Computed values

## Sb₂S₃(100) (Pnma) on top of RbO(011) (Immm)
r2SCAN+rVV10 results
work per unit area to separate the interface into two free surfaces: 0.26 J m-2
smallest cross-interface atomic separation: 3.34 Å
interfacial dipole energy: 2.19 eV

## ZnSe₀.₆₈₇₅S₀.₃₁₂₅/AlAs₀.₆₈₇₅P₀.₀₆₂₅Sb₀.₂₅, strained to GaAs (110)
HSE06+SOC results
band offset VBM(ZnS₀.₃₁₂₅Se₀.₆₈₇₅) − VBM(AlAs₀.₆₈₇₅P₀.₀₆₂₅Sb₀.₂₅): -1.167 eV
theoretical energy gap of ZnSe0.6875S0.3125: 2.379 eV
theoretical energy gap of AlAs₀.₆₈₇₅P₀.₀₆₂₅Sb₀.₂₅: 1.287 eV

## YGa₂/BeTe(001) stack
r2SCAN results
interfacial energy γ: -0.01 J m-2

## Sc3In on AlN(10-10)
r2SCAN with HSE06 band edges results
remark: this method failed its lab check
electron barrier height: 2.55 eV
hole barrier height: 3.05 eV